First-principles data

Calculations on TiVN2 (P4/mmm, tetragonal) with r²SCAN yield a bulk modulus of 283 GPa.